Calculations on a freestanding HfO2 membrane with (011) faces and 8 cation layers, derived from the polar oIII polymorph (Pca2_1) (without surface passivation, polar axis along [001], surfaces designated by the film's polarization as cut) with r2SCAN+rVV10 (remark: not checked against measurements; the film left that phase as it relaxed, and what it became depends on the search) yield a mean cation Bader charge in cation layer 7 (counted from the polarization's positive face) of 2.63 e and a mean cation Bader charge in cation layer 8 (counted from the polarization's positive face) of 2.61 e.